compound & space group & method & CBM effective mass [m0] \\
\hline
Bi1 O6 P1 Sr1 & P312 & DFT (r2SCAN) & 0.50 \\